{"formula": "gas-phase reaction SiBr4 + NH3 → SiBr3(NH2) + HBr", "xc": "r2SCAN-D4//PBE0-D3(BJ)", "enthalpy change of the reaction at 298 K [kJ mol⁻¹]": 13.0}
{"formula": "insertion NbCl5(g) + SiCl2(g) → Nb(SiCl3)Cl4(g)", "xc": "CCSD(T)//ωB97X-D3(BJ)", "remark": "the same calculation in ωB97M-V missed its lab check on transition metals' reaction enthalpies", "ΔH of reaction at 298 K [kJ mol⁻¹]": -136.2}
{"formula": "gas-phase reaction Hf(CH3O)(MeCp)2(CH3) + cyclo[OSiH2OSiH2] → Hf(OSiH2OSiH2CH3)(CH3O)(MeCp)2", "case": "second reactant: a molecular model of a siloxane ring of two Si; surface modeled: silica", "xc": "PBE0-D3(BJ)//ωB97X-D3(BJ)", "remark": "not checked against measurements", "ΔH of reaction at 298 K [kJ mol⁻¹]": -215.1}
{"formula": "gas-phase reaction HN(CH3)2 + Si(OCH3)(OSiH3)3 → Si(OH)(OSiH3)3 + N(CH3)3", "case": "second reactant: a molecular model of a methoxy group; surface modeled: silica", "xc": "r2SCAN-D4//ωB97X-D3(BJ)", "remark": "not checked against measurements", "ΔH of reaction at 298 K [kJ mol⁻¹]": -39.6}
{"formula": "the gas-phase reaction SiF3(OEt) → SiF3(OH) + C2H4", "xc": "PBE0-D3(BJ)", "remark": "not checked against measurements", "enthalpy change of the reaction at 298 K [kJ mol⁻¹]": 69.4, "reaction entropy at a temperature of 298 K and a pressure of 1 bar [J/(mol K)]": 157}
{"formula": "gas-phase reaction SiCl(CH3)3 → C2H6 + SiClCH3", "xc": "r2SCAN+rVV10//PBE0-D3(BJ)", "remark": "not checked against measurements", "molar reaction enthalpy at 298 K [kJ mol⁻¹]": 266.2}
{"formula": "insertion SiH3N(CH3)2(g) + SiCl2(g) → CH3N(CH3)SiH2SiHCl2(g)", "xc": "PBE0-D3(BJ)//ωB97X-D3(BJ)", "ΔH of reaction at 298 K [kJ mol⁻¹]": -156.6}
{"formula": "homogeneous gas-phase protolytic reaction between WO2Cl2 and N2H4 producing WO2(NH2NH)Cl and HCl", "xc": "r2SCAN-D4//ωB97X-D3(BJ)", "remark": "the same calculation in ωB97M-V missed its lab check on transition metals' reaction enthalpies", "ΔH of reaction at 298 K [kJ mol⁻¹]": 9.6}
{"formula": "gas-phase ligand-exchange reaction ScBr3 + AlI3 → ScBr2I + AlBrI2", "xc": "ωB97M-V//ωB97X-D3(BJ)", "remark": "not checked against measurements", "ΔH of reaction at 298 K [kJ mol⁻¹]": 2.8, "Gibbs free energy of reaction at 100 °C and 1 bar [kJ mol⁻¹]": -4.0, "Gibbs free energy of reaction at 200 °C and 1 bar [kJ mol⁻¹]": -5.9, "Gibbs free energy of reaction at 300 °C and 1 bar [kJ mol⁻¹]": -7.8, "Gibbs free energy of reaction at 400 °C and 1 bar [kJ mol⁻¹]": -9.6}
{"formula": "the gas-phase reaction Ru(cymene)(tmm) → Ru(tmm) + cymene", "case": "cymene: p-cymene, tmm: trimethylenemethane", "xc": "rev-vdW-DF2//PBE0-D3(BJ)", "remark": "not checked against measurements", "molar reaction enthalpy at 298 K [kJ mol⁻¹]": 310.3}
{"formula": "gas-phase reaction WCl6 + H2 → WHCl5 + HCl", "xc": "PBE0-D3(BJ)", "remark": "not checked against measurements", "enthalpy change of the reaction at 298 K [kJ mol⁻¹]": 70.2, "reaction entropy at a temperature of 298 K and a pressure of 1 bar [J/(mol K)]": 59}
{"formula": "gas-phase reaction SiH3(NHiPr) → SiH2 + iPrNH2", "xc": "CCSD(T)//PBE0-D3(BJ)", "remark": "not checked against measurements", "enthalpy change of the reaction at 298 K [kJ mol⁻¹]": 270.9}
{"formula": "gas-phase reaction cyclo[C(CHCH2)CHCHCHCHCH] → cyclo[C(CHCH)CHCHCHCHCH] + H", "xc": "ωB97M-V//PBE0-D3(BJ)", "remark": "not checked against measurements", "molar reaction enthalpy at 298 K [kJ mol⁻¹]": 464.6}
{"formula": "gas-phase reaction Si(CH3)3(OCH(CH2N(CH3)2)(CH3)) → CH3CHCHN(CH3)CH3 + Si(CH3)3(OH)", "xc": "PBE0-D3(BJ)", "remark": "not checked against measurements", "molar reaction enthalpy at 298 K [kJ mol⁻¹]": 39.1, "entropy change on reaction at a temperature of 298 K and a pressure of 1 bar [J/(mol K)]": 203}
{"formula": "gas-phase reaction Cu(NMe2) → CuH + MeN=CH2", "xc": "r2SCAN-D4//PBE0-D3(BJ)", "remark": "not checked against measurements", "enthalpy change of the reaction at 298 K [kJ mol⁻¹]": 75.9}
{"formula": "the gas-phase ligand exchange GaF3 + SiH2Cl2 → GaHF2 + SiHCl2F", "xc": "PBE0-D3(BJ)//ωB97X-D3(BJ)", "remark": "not checked against measurements", "ΔH of reaction at 298 K [kJ mol⁻¹]": -88.5}